First-principles data

Formula & Space group & Theory & Calculated VBM–CBM gap [eV] \\
\hline
Al2Ba2O5 & C2/m & HSE06 & 5.23 \\
AlAuS2 & Pccm & GW (G₀W₀@HSE06) & 2.33 \\